First-principles data

BEEF-vdW on rev-vdW-DF2 geometries predicts that an ordered monolayer of the phosphonic acid C4H11O3P (R-PO(OH)2 → RPO3H* + ½ H2, R = butyl) on clean tantalum (110) surface (remark: not checked against measurements; a small difference, which magnifies errors) has a reaction energy per additional molecule as coverage goes from 4.35 to 5.21 nm⁻² (negative if favourable) of -0.9 eV. rev-vdW-DF2 gives an ordered monolayer of the phosphonic acid C8H19O3P (R-PO(OH)2 → RPO3H* + ½ H2, R = octyl) on clean niobium (110) surface (remark: not checked against measurements; a small difference, which magnifies errors) a reaction energy per additional molecule as coverage goes from 3.72 to 4.34 nm⁻² (negative if favourable) of -3.5 eV and a reaction energy per additional molecule as coverage goes from 4.34 to 5.21 nm⁻² (negative if favourable) of -2.9 eV. optB88-vdW on rev-vdW-DF2 geometries gives an ordered monolayer of the phosphonic acid C12H24F3O3P (R-PO(OH)2 → RPO3H* + ½ H2, R = 12,12,12-trifluorododecyl) on clean copper (100) surface (remark: not checked against measurements; a small difference, which magnifies errors) a reaction energy per additional molecule as coverage goes from 3.16 to 3.94 nm⁻² (negative if favourable) of -3.8 eV and a reaction energy per additional molecule as coverage goes from 3.94 to 4.51 nm⁻² (negative if favourable) of -3.3 eV. r2SCAN+rVV10 on rev-vdW-DF2 geometries gives an ordered monolayer of the amine C4H11N (R-NH2 → RNH2*, R = butyl) on bare β-Mo2N(001) (remark: not checked against measurements; r2SCAN+rVV10's magnetism here may be an artefact; the uncoated surface has a lower, rebuilt form; a small difference, which magnifies errors) a reaction energy per additional molecule as coverage goes from 3.69 to 5.54 nm⁻² (negative if favourable) of -1.2 eV.